## gaseous W(O)Me2⁻, doublet, anion of: dimethyloxotungsten
ωB97X-D3(BJ) results
W-O distance: 1.708 Å
W-C distance (center to ligand): 2.165 Å
C-W-C angle: 124 degrees
C-W-O angle: 118 degrees